Calculated properties

Crystal; Symmetry; Method; Elastic constant C44 [GPa]; Poisson's ratio (Hill average); Longitudinal speed of sound in a polycrystal [km/s]; Transverse speed of sound in a polycrystal [km/s]; Elastic Debye temperature [K]
YLaSbTe; R3m, #160; MACE-MPA-0 (machine-learned potential); 44.86; 0.278; 3.877; 2.149; 224.2
AlNi2Hf2Sb; I-42d, #122; PBEsol; 79.90; 0.250; 5.081; 2.934; 373.1